DFT results

formula & case & method & result \\
\hline
the second intermediate in the aqueous cleavage of the Zr-O bond of Zr(OH)3-OZr(OH)3 (a cluster model of ZrO2) by H3PO4 & 1 further explicit water, etchant at 1 mol/L, a path on which the metal first binds the new group; at this point: with the bond whole and a new group other than water on the metal & B3LYP-D4/C-PCM & zirconium–oxygen separation along the bond to the leaving group 2.245 angstrom \\
third intermediate in the aqueous cleavage of the Zr-O bond of Zr(OH)3-OZr(OH)3 (a cluster model of ZrO2) by two HF & 3 further explicit waters, etchant at 1 mol/L, its parts already together, a path on which the metal first binds the new group; at this point: with the bond whole and a new group other than water on the metal & B3LYP-D4/C-PCM & zirconium–oxygen separation along the bond to the leaving group 2.169 angstrom \\
the second transition state in the aqueous cleavage of the Zr-O bond of Zr(OH)3-OZr(OH)3 (a cluster model of ZrO2) by HF & no further explicit waters, etchant at 1 mol/L, a path on which the metal first binds the new group; at this point: H transfer & B3LYP-D4/C-PCM & zirconium–oxygen separation along the bond to the leaving group 2.170 angstrom; magnitude of the imaginary vibrational frequency 1230 cm-1 \\
first intermediate in the aqueous cleavage of the Zr-O bond of ZrF3-OSi(OH)3 (a cluster model of a silicate of Zr) by H3PO4 & 3 further explicit waters, etchant at 1 mol/L, a path on which the metal first binds the new group; at this point: with the bond whole and a new group other than water on the metal & B3LYP-D4/C-PCM & zirconium–oxygen separation along the bond to the leaving group 2.048 angstrom \\